PW91 gives orthorhombic MnCoP [Pnma, #62] (remark: doubtful: it includes the strain energy of another functional's geometry) a heat of formation of -0.63 eV per atom.
PBE predicts that WMo [Ama2] (remark: doubtful: it includes the strain energy of another functional's geometry) has a heat of formation of 0.09 eV per atom.
PET-OMat-S (machine-learned potential) gives ε-cobalt monosilicide a heat of formation of -0.61 eV per atom. As measured, it has a formation enthalpy of -24 kcal/mol, or -0.52 eV/atom (FeSi type).
WC predicts that BaSrZrRuO6 [Pmmm] (remark: doubtful: it includes the strain energy of another functional's geometry) has a heat of formation of -2.76 eV per atom.
PBE gives tetragonal PdNiGe [P4/nmm, #129] (remark: doubtful: it includes the strain energy of another functional's geometry) a heat of formation of -0.38 eV per atom.
PET-OMat-S (machine-learned potential) predicts that trigonal TaSi2C3 [P3m1, #156] has a heat of formation of -0.02 eV per atom.
PBEsol gives CsCl-type AlPt a heat of formation of -0.94 eV per atom. When AlPt (P213) is measured, the formation enthalpy is -47.95 kcal/mol (298 K).
PET-OMat-S (machine-learned potential) gives In3GaSe4 [I-42m] a heat of formation of -0.48 eV per atom.
MACE-MPA-0+D3(BJ) (machine-learned potential) predicts that Zn4S3Se [Amm2] has a heat of formation of -0.82 eV per atom.
PET-OMat-S (machine-learned potential) gives orthorhombic CuPdSn8 [C222, #21] a heat of formation of -0.12 eV per atom.
PET-OMat-S (machine-learned potential) gives monoclinic ZrGeSi4N8 [Pm, #6] a heat of formation of -0.94 eV per atom.
PBE gives orthorhombic SnGeF4 [C2221, #20] a heat of formation of -2.18 eV per atom.
PBEsol gives rhombohedral Fe2Sc3InS8 [R-3m, #166] (remark: doubtful: it includes the strain energy of another functional's geometry) a heat of formation of -1.16 eV per atom.
BLYP predicts that cubic rubidium hexaiodoplatinate (Rb2PtI6) [Fm-3m, #225] has a heat of formation of -1.11 eV per atom.
PBEsol predicts that rhombohedral IrCu [R-3m, #166] has a heat of formation of 0.11 eV per atom.
optB86b-vdW predicts that monoclinic CoPtNi2Si4 [P21/m, #11] (remark: doubtful: it includes the strain energy of another functional's geometry) has a heat of formation of -0.55 eV per atom.
PBE+D3(BJ) predicts that monoclinic Sn3SSe5 [Cm, #8] has a heat of formation of -0.40 eV per atom.
PBEsol gives trigonal Ga3Al3P2As4 [P3m1, #156] a heat of formation of -0.40 eV per atom.
PBEsol predicts that orthorhombic Ru2CoAl3 [Cmmm, #65] has a heat of formation of -0.62 eV per atom.
r2SCAN+D4 predicts that Ga2S2Se [Cc] (remark: doubtful: it includes the strain energy of another functional's geometry) has a heat of formation of -0.80 eV per atom.
PBE gives rhombohedral Ca2PI [R-3m, #166] a heat of formation of -1.48 eV per atom.
r2SCAN+SOC gives hexagonal LaPd5 [P6/mmm, #191] (remark: doubtful: it includes the strain energy of another functional's geometry) a heat of formation of -0.59 eV per atom.
PBE gives rhombohedral HfZrNi2Sn2 [R3m, #160] a heat of formation of -0.66 eV per atom.
r2SCAN+D3(BJ) predicts that monoclinic NbW3S3Se4Te [Cm, #8] has a heat of formation of -0.75 eV per atom.